Computed values

binary-encounter-Bethe (BEB) theory on Hartree-Fock orbitals with an ωB97M-V threshold predicts that gaseous Ga(EtCp)Me (name: (ethylcyclopentadienyl)(methyl)gallium) (remark: not checked against measurements) has a maximum total electron ionization cross section σ_max of 22.3 Å² and an electron impact energy at maximum σ_ion of 72 eV.
binary-encounter-Bethe (BEB) theory on Hartree-Fock orbitals with an ωB97M-V threshold gives gaseous ZnH(NiPr2) (name: (diisopropylamido)hydridozinc) (remark: not checked against measurements) a maximum total electron ionization cross section σ_max of 21.1 Å² and an electron impact energy at maximum σ_ion of 78 eV.